Computed values

1. Si (silicon) (space group Fd3̄m), primary knock-on silicon atom, PKA coordinated by 4 Si, 144-atom supercell, 0 K, recoil direction [0.29 0 -1], 44° from the direction to a bonded neighbor, impact parameter 1.4 Å with the Si atom 4.3 Å ahead, single trajectory, PKA energy 24.8 eV: r2SCAN molecular dynamics time of maximum potential energy 106.0 fs, displacement of the primary knock-on atom from its lattice site at maximum potential energy 3.13 Å, shortest Si-Si interatomic distance in the supercell during the trajectory 1.66 Å